| Compound | Space group | Method | Calculated band gap [eV] |
|---|---|---|---|
| trigonal Sc3In2GaN6 | #156 | evGW@r²SCAN | 2.3 |
| tetragonal Ba2TlNbO6 | #87 | r²SCAN0+SOC | 4.9 |